Simulation summary

Q: What does rev-vdW-DF2 give for a SiHCl$_2$ adsorbate on Si-terminated Mo$_3$Si(110) bearing 7.4 Br atoms nm⁻² (surface cell area 1.35 nm²) (remark: an adsorbed state may be short-lived)?
A: The shortest Si-Mo distance (adsorbate Si, surface Mo) is 2.65 Å, the longest intra-adsorbate Cl-Si bond length is 2.12 Å and the Si-H bond length of the adsorbed species is 1.48 Å.